KMgSbCl6 (P312), (11-20) surface, 6.7 Å film; HISS; E$_{vac}$ − E$_{CBM}$: 3.08 eV